Computed values

At the r2SCAN on r2SCAN+rVV10 geometries level, a C atom (bonded to 2 H, C and Ga; one of 3 alike) of intact adsorbed GaEt3 on hydroxylated α-Al2O3(0001), with 15.3 bridging OH per nm² (coverage 0.73 per nm²) shows a Bader charge on C in the ground state of -0.39 e, a Bader charge of C with the core hole (hole charge included) of -1.18 e, a gain in QTAIM electron population of the adsorbate due to the core hole (exaggerates the charge transfer) of 0.10 and a spread of initial-state C 1s binding-energy shifts over like sites (maximum minus minimum) of 0.10 eV.

According to r2SCAN on r2SCAN+rVV10 geometries, a C atom (in C9H17HfN2; bonded to H, 2 C and Hf; one of 5 alike) of the adsorbed product of the step O-H* + HfCp(NMe2)3 → O-Hf(C5H5)(NMe2)2* + HNMe2 on α-cristobalite SiO2(101) surface with 4.9 single silanol groups per nm² (coverage 0.61 per nm²) (remark: the product may have lower forms) has a Bader charge on C in the ground state of -0.10 e, a Bader charge of C with the core hole (hole charge included) of -1.29 e, a gain in QTAIM electron population of the adsorbate due to the core hole (exaggerates the charge transfer) of 0.09 and a spread of initial-state C 1s binding-energy shifts over like sites (maximum minus minimum) of 0.08 eV.

At the DFT-r2SCAN level, migration of the C interstitial in W in Im-3m (at the highest saddle for diffusion in three dimensions, C next to 4 W) shows a Bader charge on C of -1.45 e and a V_Bader(C) of 8.9 Å³.

According to r2SCAN on r2SCAN+rVV10 geometries, a C atom (bonded to 3 H and C) of intact adsorbed BuNH2 on HfO2 (amorphous, 6.7 surface OH per nm²) (coverage 0.84 per nm²) (remark: one small patch, and a learned potential made the glass) has a Bader charge on C in the ground state of -0.02 e, a Bader charge of C with the core hole (hole charge included) of -1.10 e and a gain in QTAIM electron population of the adsorbate due to the core hole (exaggerates the charge transfer) of 0.07.

At the r2SCAN on r2SCAN+rVV10 geometries level, a C atom (in CO; bonded to O, and to 2 Si of the surface) of reacted CO (inserted into a surface Si-Si bond) on Si(100)-(2×1), with one F on each dimer atom (coverage 0.85 per nm²) (remark: other products may be lower; less sure, as electrons probably drifted into a level that the hole pulls down) shows a Bader charge of C with the core hole (hole charge included) of -0.63 e and a gain in QTAIM electron population of the adsorbate due to the core hole (exaggerates the charge transfer) of 0.76.

According to r2SCAN on r2SCAN+rVV10 geometries, a C atom (in C7H20NSi, which has no bond to the surface; bonded to 2 H, C and N; one of 2 alike) of reacted SiMe3(NEt2) (turned into C7H20NSi (with H from the slab, with no bond to the surface)) on Ru(0001), with a full layer of H in fcc hollows (coverage 0.99 per nm²) (remark: other products may be lower; the hole is probably overscreened in this small cell) has a Bader charge of C with the core hole (hole charge included) of -0.80 e and a gain in QTAIM electron population of the adsorbate due to the core hole (exaggerates the charge transfer) of 0.36.

According to r2SCAN on r2SCAN+rVV10 geometries, a C atom (bonded to H, 2 C and Ru; one of 4 alike) of intact adsorbed tricarbonyl(1,3-cyclohexadiene)ruthenium on Mo(110)-(2×1) with 0.5 ML of O in threefold hollow sites (coverage 0.89 per nm²) (remark: at best metastable, as a reacted form is lower) has a Bader charge on C in the ground state of -0.15 e, a Bader charge of C with the core hole (hole charge included) of -1.26 e, a gain in QTAIM electron population of the adsorbate due to the core hole (exaggerates the charge transfer) of 0.78 and a spread of initial-state C 1s binding-energy shifts over like sites (maximum minus minimum) of 0.18 eV.

According to r2SCAN on r2SCAN+rVV10 geometries, a C atom (bonded to H, N and C; one of 2 alike) of gaseous 1,4-di-tert-butyl-1,4-diazabutadiene (tBu-dad) (isolated molecule) has a Bader charge on C in the ground state of 0.71 e and a Bader charge of C with the core hole (hole charge included) of -0.57 e.

At the r2SCAN on r2SCAN+rVV10 geometries level, a C atom (bonded to 3 H and Si; one of 3 alike) of intact adsorbed SiMe3(OMe) on bare NiAl(110) (coverage 1.08 per nm²) shows a Bader charge on C in the ground state of -0.78 e and a spread of initial-state C 1s binding-energy shifts over like sites (maximum minus minimum) of 0.30 eV.

According to r2SCAN on r2SCAN+rVV10 geometries, a C atom (bonded to N and 3 C) of intact adsorbed tBuNH2 on bare RuAl(110) surface (coverage 1.00 per nm²) (remark: the hole is probably overscreened in this small cell) has a Bader charge of C with the core hole (hole charge included) of -0.73 e and a gain in QTAIM electron population of the adsorbate due to the core hole (exaggerates the charge transfer) of 0.38.

According to r2SCAN on r2SCAN+rVV10 geometries, a C atom (bonded to 3 H and Si) of intact adsorbed SiMeCl3 on clean (010)-oriented NiSi surface (Pnma convention, b shorter than a and c) (coverage 0.89 per nm²) (remark: the thin slab distorts; the surface is metastable, as it has a lower form; at best metastable, as a reacted form is lower) has a Bader charge on C in the ground state of -0.76 e, a Bader charge of C with the core hole (hole charge included) of -1.41 e and a gain in QTAIM electron population of the adsorbate due to the core hole (exaggerates the charge transfer) of 0.59.

According to r2SCAN on r2SCAN+rVV10 geometries, a C atom (bonded to H, 2 C and Ru, and to Ti of the surface) of intact adsorbed (benzene)(1,3-cyclohexadiene)ruthenium on bare TiN(100) surface (coverage 0.86 per nm²) (remark: partly dissociated, with a bond stretched by over 18%) has a Bader charge on C in the ground state of -0.28 e, a Bader charge of C with the core hole (hole charge included) of -1.31 e and a gain in QTAIM electron population of the adsorbate due to the core hole (exaggerates the charge transfer) of 0.75.

At the r2SCAN on r2SCAN+rVV10 geometries level, a C atom (bonded to 3 H and Al) of intact adsorbed AlMe2Cl on pristine C54 TiSi2(001) (coverage 0.64 per nm²) (remark: the thin slab distorts; the surface is metastable, as it has a lower form; at best metastable, as a reacted form is lower) shows a Bader charge on C in the ground state of -0.71 e, a Bader charge of C with the core hole (hole charge included) of -1.36 e and a gain in QTAIM electron population of the adsorbate due to the core hole (exaggerates the charge transfer) of 0.37.

At the r2SCAN on r2SCAN+rVV10 geometries level, a C atom (bonded to 3 F and C; C-F 1.34 to 1.35 Å, C-C 1.51 Å) of intact adsorbed hexafluoroacetylacetone (enol) on clean (111) surface of rhodium (coverage 1.01 per nm²) shows a Bader charge on C in the ground state of 1.82 e, a Bader charge of C with the core hole (hole charge included) of 0.82 e and a gain in QTAIM electron population of the adsorbate due to the core hole (exaggerates the charge transfer) of 0.64.

According to r2SCAN on r2SCAN+rVV10 geometries, a C atom (bonded to 3 H and N; one of 4 alike) of gaseous tetrakis(ethylmethylamido)tin (Sn(NEtMe)4) (isolated molecule) has a Bader charge on C in the ground state of 0.42 e, a Bader charge of C with the core hole (hole charge included) of -0.75 e and a spread of initial-state C 1s binding-energy shifts over like sites (maximum minus minimum) of 0.18 eV.

According to r2SCAN on r2SCAN+rVV10 geometries, a C atom (in C2H5; bonded to 3 H and C) of reacted InEt3 (split into C4H10In (on O) and C2H5 (on In)) on bare amorphous InGaZnO4 (coverage 0.86 per nm²) (remark: one small patch, and a learned potential made the glass; other products may be lower) has a Bader charge on C in the ground state of 0.04 e, a Bader charge of C with the core hole (hole charge included) of -1.09 e and a gain in QTAIM electron population of the adsorbate due to the core hole (exaggerates the charge transfer) of 0.22.